Simulation summary

Pca2_1 Hf0.5Zr0.5O2 (111) slab in vacuum (5 cation layers), polar axis along [001], Hf and Zr ordered in alternate layers, 1×2 supercell, F⁻ adsorbates (positive face) paired with substitutional F_O (negative face), 3 of each per 91 Å²
functional: r2SCAN+rVV10
remark: not checked against measurements; includes the effect of the field from its faces' net charge
half the slab's total excess 2D stress along the 7.14 Å lattice vector (tensile positive): 4.95 N/m
excess stress per surface transverse to the 7.14 Å cell edge (positive values tensile): 3.49 N/m
magnitude of the excess shear force per unit length per face along the 7.14 Å cell edge: 0.27 N/m